Simulation summary

[PET-OMAD-S (machine-learned potential)] Li2SnMoO6 (R3): incompressibility = 124 GPa
[MACE-MPA-0 (machine-learned potential)] AsGaIn2Sb2 (No. 156): incompressibility = 46 GPa
[DFT-r2SCAN] BiSe2Tl (No. 166): length of lattice vector a = 4.278 angstrom, unit-cell parameter c = 22.84 angstrom, crystal density = 7.863 g/cm3, mean nearest-neighbor separation = 3.047 angstrom, smallest first-neighbour distance of selenium = 2.969 angstrom, longest center-to-vertex distance in the Se coordination polyhedron = 3.280 angstrom [experimental value: a = 4.24, c = 22.33 Å (rhombohedral, hexagonal axes)]
[DFT-PBE] Cu (No. 225), (110) biaxial strain, ε∥ = +3%, ε⊥ = 0: mean nearest-neighbor separation = 2.568 angstrom, smallest first-neighbour distance of copper = 2.568 angstrom, longest center-to-vertex distance in the Cu coordination polyhedron = 2.645 angstrom